Compound	Symmetry	System	Functional	Remark	Work function [eV]	experiment
Ni2Mn3	P4/mmm, no. 123	(001)-oriented surface, thickness t = 7.6 Å	AM05	-	4.12	-
Zn4VTi	P4/mmm, no. 123	(110)-oriented surface, thickness t = 5.8 Å	DFT-PBEsol	-	4.26	-
SnTiZr	-	(001)-oriented film, ~8 Å thick, indexed on the ordered crystal's axes, outermost Sn replaced by Si	MS-B86bl	-	3.22	-
Al3Mn4Ta	P4/mmm, no. 123	(110)-oriented surface, thickness t = 4.2 Å	HISS	-	4.56	-
GaIr2CaSi	P4/nmm, no. 129	(100)-oriented surface, thickness t = 4.1 Å	DFT-r2SCAN	-	3.82	-
RuSb	Pnma	(010) surface, 9.5 Å film	DFT-HSE06	-	4.52	-
ZnBeGe2As4	I-42m, no. 121	(100)-oriented surface, thickness t = 13.8 Å	DFT-r2SCAN	-	4.62	-
SnAgY	P63mc, no. 186	(10-10)-oriented surface, thickness t = 8.1 Å	DFT-r2SCAN	-	4.47	-
Cu2LaP2	P-3m1, no. 164	(11-20)-oriented surface, thickness t = 7.9 Å	r2SCAN+rVV10	-	3.96	-
A15 Fe	-	(001)-oriented surface, thickness t = 11.6 Å	DFT-r2SCAN	-	3.76	Fe (bcc, Im-3m): work function 4.68 eV (single crystal, (001) face)
SnInZr	Cmcm, no. 63	(001)-oriented surface, thickness t = 4.2 Å	DFT-HSE06	-	4.08	-
L12 SnPt3	-	(311)-oriented surface, thickness t = 4.8 Å	DFT-r2SCAN	-	5.01	-
Hf2AsP	P63/mmc, no. 194	(11-20)-oriented surface, thickness t = 5.5 Å	DFT-HSE06	-	3.95	-
InZnBa	C2/m, no. 12	(010)-oriented surface, thickness t = 5.0 Å	DFT-HSE06	-	2.61	-
GaInHf4N2	P-6m2, no. 187	(11-20)-oriented surface, thickness t = 4.8 Å	optB88-vdW	-	3.77	-
D0a Cu3Ti	-	(100)-oriented surface, thickness t = 4.3 Å	r2SCAN+D3(BJ)	-	4.27	-
orthorhombic WP2	-	(100)-oriented surface, thickness t = 6.3 Å	rev-vdW-DF2	-	5.16	-
AgCoRu2	P3m1, no. 156	(11-20)-oriented surface, thickness t = 4.0 Å	DFT-PBEsol	-	4.37	-
Nb2Ta2HfC5	C2/m, no. 12	(010)-oriented surface, thickness t = 9.0 Å	DFT-r2SCAN	-	3.45	-
GaCuGe	F-43m, no. 216	(110)-oriented surface, thickness t = 10.2 Å	DFT-HSE06	-	4.50	-
NbCo3Al2	P4/mmm	(110) surface, 7.8 Å film	v2-sregTM	-	4.60	-
RuCr4	-	(100)-oriented film, approx. thickness: 10 Å, orientation: {210} (parent cubic basis), substitution: Ta for outermost Cr	DFT-r2SCAN	doubtful	4.04	-
W2Ti2CN	I-4m2, no. 119	(100)-oriented surface, thickness t = 6.3 Å	DFT-PBEsol	doubtful: this method may have relaxed the cell to another structure than the given one	4.15	-
Cu5Pt7	C2/m, no. 12	(010)-oriented surface, thickness t = 12.1 Å	WC	-	5.00	-